Simulation summary

self-diffusion along a symmetrical (10-12)[1-210] tilt grain boundary in hexagonal close-packed ruthenium by PBEsol (remark: the same calculation in r2SCAN missed its lab check; may depend on the cell's width) → Ru SIA migration energy along [10-1-1] 1.34 eV